First-principles data

Within r2SCAN, tetragonal diplatinum silicide (+2.25% strain applied along the [100] axis) is found to have an EPC constant λ of 0.284 and a mean free path l_e of conduction electrons at 300 K of 34.59 nm.
orthorhombic HfTaSi (Ima2) was studied in r2SCAN, where its EPC constant λ equals 0.372 and its mean free path l_e of conduction electrons at 300 K equals 5.305 nm.
Within PBEsol, 3R-CaSi2 (R-3m) (-2.4% uniaxial strain along [1-100]) is found to have an EPC constant λ of 0.156 and a mean free path l_e of conduction electrons at 300 K of 14.34 nm.
Within PBEsol, Pd (Fm-3m) (at 20 GPa) is found to have an EPC constant λ of 0.300 and a mean free path l_e of conduction electrons at 300 K of 9.509 nm.
anti-rutile dititanium nitride (+2.4% strain applied along the [110] axis) was studied in PBEsol, where its EPC constant λ equals 0.352 and its mean free path l_e of conduction electrons at 300 K equals 5.791 nm.
Within PBEsol, AlB2-type scandium diboride (sheared by +0.75% between the [11-20] and [1-100] axes) is found to have an EPC constant λ of 0.303 and a mean free path l_e of conduction electrons at 300 K of 13.81 nm.
B32 lithium aluminide was studied in PBEsol, where its EPC constant λ equals 0.284 and its mean free path l_e of conduction electrons at 300 K equals 12.17 nm.
face-centered cubic aluminium was studied in r2SCAN, where its EPC constant λ equals 0.373 and its mean free path l_e of conduction electrons at 300 K equals 27.24 nm. In experiments on it, the electron–phonon coupling constant is 0.42 (fcc, proximity tunnelling spectroscopy).
cubic TaW2Nb (F-43m) (at the lattice parameters of TaW2Mo) was studied in r2SCAN, where its EPC constant λ equals 0.402.
Within r2SCAN, cubic tantalum(IV) carbide (P = 8 GPa) is found to have an EPC constant λ of 0.900 and a mean free path l_e of conduction electrons at 300 K of 4.100 nm. When TaC (Fm-3m) at ambient pressure is measured, the electron–phonon coupling constant is 0.62.
rutile-type iridium(IV) oxide (under biaxial strain of -2.25% in the (100) plane, other dimensions fixed) was studied in PBEsol, where its EPC constant λ equals 0.161 and its mean free path l_e of conduction electrons at 300 K equals 17.01 nm.
Within PBEsol, fcc metallic silver is found to have an EPC constant λ of 0.121 and a mean free path l_e of conduction electrons at 300 K of 52.68 nm. Measurements on it find an electron–phonon coupling constant of 0.11 (tunnelling).
Within PBEsol, CsCl-type cobalt monoaluminide is found to have an EPC constant λ of 0.063 and a mean free path l_e of conduction electrons at 300 K of 63.99 nm.
Within PBEsol, Pt (Fm-3m) (-0.8% uniaxial strain along [110]) is found to have an EPC constant λ of 0.546 and a mean free path l_e of conduction electrons at 300 K of 5.897 nm. As measured, unstrained Pt (Fm-3m) has an electron–phonon coupling constant of 0.6 (empirical, from tunnelling, Tc and specific heat).
Within r2SCAN, B2 RhY is found to have an EPC constant λ of 0.104 and a mean free path l_e of conduction electrons at 300 K of 25.68 nm.
Within r2SCAN, SrPt2 (Fd-3m) is found to have an EPC constant λ of 0.537 and a mean free path l_e of conduction electrons at 300 K of 5.796 nm.